First-principles data

Q: What does GGA-PBE give for Er$_{4}$Zr$_{5}$Co$_{2}$As$_{4}$ (P4/mbm, #127)?
A: The E$_{f}$ is -0.8 eV/atom.

Task: estimate the GGA-PBEsol result for Ga$_{5}$InP$_{4}$As$_{2}$ (Cm, #8).
Answer: atomic volume 22 Å^3/atom